Crystal; Space group; Theory; Result
NH4Zn4(NH3)(PO4)3; P-1; r²SCAN; "average Bader volume per Zn atom 10.8 Å^3; average Bader volume per P atom 2.8 Å^3; average Bader volume per O atom 16.4 Å^3; average Bader volume per N atom 15.5 Å^3; average Bader volume per H atom 3.1 Å^3"
Na2Pb3NpS6; C2/m; r²SCAN+rVV10; "electron effective mass mn* (density of states) 5.4 m_0; effective conduction band density of states (300 K) 3.1e+20 cm^-3; energy separation to the next conduction band of the same spin 0.00 eV; mh* 1.4 m_0; valence band DOS mass 1.6 m_0; effective density of states at the valence band edge at 300 K 5e+19 cm^-3"